We ran DD-PBE0 on O interstitial defect in amorphous InGaZnO4 (site hosting a peroxide anion at net defect charge 0, cation–O distances 1.91 Å (Ga) and 2.13 Å (In) for one atom, 2.19 and 2.33 Å (both In) for the other) (remark: a learned potential made the glass; not checked against measurements, and a related check on crystals missed; one site in one model; includes a lasting rearrangement of the glass) and found that its transition level below conduction band (0/-2) is 1.41 eV and its transition level above valence band (0/-2) is 2.11 eV.